First-principles data

Within transition-state theory on ωB97M-V//r2SCAN+rVV10, bis(cyclopentadienyl)ruthenium adsorbed on a full inhibitor layer of butylphosphonic acid (bound by BuPO3H2 + OH* → PC4H10O3* + H2O; 3.4 per nm²) on amorphous SiO₂ with 4.1×10¹⁴ OH/cm² (at a gas pressure of 10 Pa, in a 1.45 nm² simulation cell) (remark: not checked against measurements; one patch of a glass that a learned potential made; the slab has a lower form; with estimated vibrations) is found to have a log10 of the equilibrium site occupancy (fraction of sites) by the intact molecule at 250 °C, neglecting reactions of -4.4.